Within EAM (force field), Al8AuPt3 (No. 221) (remark: without LO-TO splitting) is found to have a top optical phonon of 277 cm⁻¹.

YLuZrP3 (Cmcm) was studied in r²SCAN, where its density of states within about 0.4 eV of the Fermi level equals 0.258 states/eV per atom, its highest zone-centre vibration of the computed cell equals 336.7 cm⁻¹ and its energy of mixing from Y2ZrP3 and Lu2ZrP3 in the I4/mmm structure equals 4.225 meV/atom.